First-principles data

formula  symmetry  case  lab value  functional  remark  result
ordered Cd$_{0.2}$Hg$_{0.8}$Te  Imm2, No. 44  -  Cd0.2Hg0.8Te (alloy, F-43m): band gap 0.16 eV (298 K, optical absorption)  HISS  -  calculated VBM–CBM gap 0.46 eV
Ta$_2$CrFe  Fm$\bar{3}$m, No. 225  neutral Cr vacancy, 32-atom cell  -  PBEsol  -  average DOS within approximately ±0.4 eV of the Fermi level 0.678 states/eV per atom
Pb3TiSn2O9  P3m1  neutral Sn vacancy (site 1 of 2), 30-atom cell  -  PBEsol+SOC  doubtful: the moment doesn't fit the electron count, so bands are partly filled on this k-mesh  net spin magnetic moment per cell 2.509 μB; maximum local spin moment 0.663 μB; highest atom-resolved orbital moment m$_L$ in absolute value 0.004 μB
Sr2MgIr4Sb3  P-4m2  neutral Sr vacancy, 30-atom cell, from the pure elements  -  r2SCAN  -  E$_{form}$ 3.36 eV
Ba$_2$MgP$_2$  Ibam, No. 72  neutral Mg interstitial, 30-atom cell  -  r2SCAN  -  calculated widest DOS gap near the Fermi level E$_F$ 1.222 eV; calculated E$_{LUMO}$ − E$_{HOMO}$ 0.000 eV
LaYRu$_2$Si$_2$  P4mm, No. 99  Ti on the Y site, 1 in 4  -  rMS-RPBEl  -  average DOS within approximately ±0.4 eV of the Fermi level 0.593 states/eV per atom
NbSn$_5$  Pmma, No. 51  -  -  r2SCAN  -  average DOS within approximately ±0.4 eV of the Fermi level 0.432 states/eV per atom
Ag2PbBr4  C2/m  (110) surface, 8.5 Å film  -  r2SCAN  -  mean NN distance 2.649 angstrom; film thickness (nucleus to nucleus) 6.853 angstrom; shortest interatomic distance 2.566 angstrom
CdZn5S6  Cm  neutral S vacancy (site 4 of 6), 48-atom cell  -  HSE06  -  average nearest-neighbor outward relaxation at the defect site -0.190 angstrom; largest atomic shift in the host crystal 0.610 angstrom
Ca$_3$ZnAl$_3$Ge$_2$  P31m, No. 157  -  -  OFR2  -  average DOS within approximately ±0.4 eV of the Fermi level 0.306 states/eV per atom
InAl$_5$Sb$_6$  P3m1, No. 156  Ge on the In site, 1 in 4  -  r2SCAN  -  lattice parameter a 4.402 angstrom; unit cell dimension c 21.63 angstrom; ⟨d$_{NN}$⟩ (dopant site, 4-fold coordination) 2.729 angstrom; relative change in volume per atom -0.370 %
M-GdTaO$_4$  -  Nb on the Gd site, 1 in 4  -  PBEsol  -  energy of substitution 5.34 eV
ordered LaP$_{0.5}$As$_{0.5}$ (110) surface  P4/mmm, No. 123  12.1 Å film  -  HSE06  -  calculated VBM–CBM gap 0.18 eV
ScAlTiO$_5$  Cmc2$_1$, No. 36  N on the O site (site 4 of 5), 1 in 30  -  r²SCAN+rVV10  -  energy of substitution 5.43 eV
CaAuGa (100) surface  Imm2, No. 44  6.7 Å film  -  r2SCAN  -  mean NN distance 2.771 angstrom; film thickness (nucleus to nucleus) 4.870 angstrom; shortest interatomic distance 2.598 angstrom
CaIrPtSi$_2$ (100) surface  P4/nmm, No. 129  6.1 Å film  -  r²SCAN+SOC  -  workfunction 4.11 eV
Nb$_3$Ge$_2$  P4/mbm, No. 127  -  -  mBEEF  -  average DOS within approximately ±0.2 eV of the Fermi level 0.572 states/eV per atom
SrRh2SiAs  I4mm  neutral Si-on-Rh antisite, 25-atom cell, from the pure elements  -  PBEsol  -  E$_{form}$ 2.00 eV
HfTiAsP  P63mc  Te substituting for P, 1 in 8  -  r²SCAN-L  -  average DOS within approximately ±0.4 eV of the Fermi level 0.409 states/eV per atom
LaRhNiP$_2$  Cmme, No. 67  -  -  r2SCAN  -  lattice parameter a 5.818 angstrom; lattice constant b 5.820 angstrom; unit cell dimension c 9.473 angstrom
Ni$_4$ZnO$_5$ (001) surface  Immm, No. 71  21.9 Å film  -  HSE06  not the ground state  maximum local spin moment 1.760 μB
TaOsSb (110) surface  F$\bar{4}$3m, No. 216  13.1 Å film  -  PBEsol  -  calculated VBM–CBM gap 0.00 eV
Lu$_3$Pd$_4$  R$\bar{3}$, No. 148  Au on the Pd site (site 2 of 3), 1 in 16  -  PBEsol  -  average DOS within approximately ±0.4 eV of the Fermi level 0.492 states/eV per atom
MgLa2SiO6  I4/m  -  -  LAK  -  calculated VBM–CBM gap 4.12 eV
Ge$_3$SeTe$_2$  P3m1, No. 156  -  -  PBEsol  doubtful  m$_h$* (harmonic average over directions) 0.078 mₑ
TiPdSi  Pnma, No. 62  Zn on the Pd site, 25% Zn  -  r2SCAN  -  lattice parameter a 6.335 angstrom; lattice constant b 3.754 angstrom; unit cell dimension c 7.401 angstrom; ⟨d$_{NN}$⟩ (dopant site, 12-fold coordination) 2.751 angstrom; relative change in volume per atom -0.193 %
pyrochlore In$_2$Ge$_2$O$_7$  -  Li on the Ge site, 1 in 8  -  BEEF-vdW  doubtful: it includes the strain energy of another functional's geometry  energy of substitution 5.24 eV
Sr4Ag  Fmmm  -  -  PET-OMat-S (machine-learned potential)  -  B$_0$ 15 GPa
YTi2Co3  P4/mmm  -  -  PBEsol  -  cell volume per atom 14.2 Å³ per atom
ordered Zr$_{0.25}$Ti$_{0.75}$Pd$_3$  P4/mmm, No. 123  neutral Pd vacancy (site 3 of 5), 32-atom cell, from the pure elements  -  r2SCAN  -  E$_{form}$ 2.28 eV
Ti$_2$MnIr$_2$CuGa$_2$  P$\bar{4}$m2, No. 115  neutral Ir-on-Cu antisite defect, 32-atom cell, from the pure elements  -  r2SCAN  -  E$_{form}$ -0.89 eV
Ti$_2$Ir$_2$Co$_2$ZnIn  P$\bar{4}$m2, No. 115  Sn on the In site, 1 in 4  -  mBEEF  doubtful: it includes the strain energy of another functional's geometry  energy of substitution -0.64 eV